Computed values

[HSE06] ZnNi5 [Cmmm, orthorhombic]: electronic density of states near the Fermi level (within about 0.2 eV) = 0.342 states/eV per atom, spin polarization near E_F = -43.14 %, maximum site-projected spin moment = 0.790 Bohr magnetons